{"formula": "gaseous GaH(NH2)", "case": "name: amidohydridogallium", "xc": "binary-encounter-Bethe (BEB) theory on G0W0 levels//ωB97X-D3(BJ)", "remark": "not checked against measurements", "electron-impact total ionization cross section (TICS) at 10 eV [Å²]": 0.291, "electron-impact total ionization cross section (TICS) at 12 eV [Å²]": 0.801, "electron-impact total ionization cross section (TICS) at 15 eV [Å²]": 1.67, "electron-impact total ionization cross section (TICS) at 20 eV [Å²]": 3.11, "electron-impact total ionization cross section (TICS) at 30 eV [Å²]": 4.95, "electron-impact total ionization cross section (TICS) at 50 eV [Å²]": 6.42}
{"formula": "homogeneous gas-phase silylation step RuOF4 + SiH2Cl2 → RuO(SiHCl2)F3 + HF", "xc": "transition-state theory with Eckart tunneling on PW6B95-D3(BJ)//ωB97X-D3(BJ)", "remark": "not checked against measurements", "log₁₀ of the second-order rate constant (cm³ molecule⁻¹ s⁻¹) in the infinite-pressure limit at 100 °C": -31.9, "log₁₀ of the second-order rate constant (cm³ molecule⁻¹ s⁻¹) in the infinite-pressure limit at 200 °C": -28.3, "log₁₀ of the second-order rate constant (cm³ molecule⁻¹ s⁻¹) in the infinite-pressure limit at 300 °C": -25.9, "log₁₀ of the second-order rate constant (cm³ molecule⁻¹ s⁻¹) in the infinite-pressure limit at 400 °C": -24.2}
{"formula": "HfSiO4", "sg": "I41/amd", "case": "Ba on Si's site", "xc": "r2SCAN with HSE06 band edges", "upper limit of the stable charge-state range [e]": 3, "minimum stable charge state [e]": -2}
{"formula": "one N2 molecule on a free-standing h-BN sheet one atomic layer thick with a hole made by removing 16 atoms in four pyrene-fused rings, its 10 edge atoms each bearing a single H", "case": "relaxed defect not equivalent on both faces, the upper face chosen by convention", "xc": "RPBE-D3(0) on r2SCAN+rVV10 geometries", "remark": "r2SCAN+rVV10 missed its lab check on the few such cases measured", "upper-side physisorption binding energy, negative if binding is favourable [eV]": -0.185}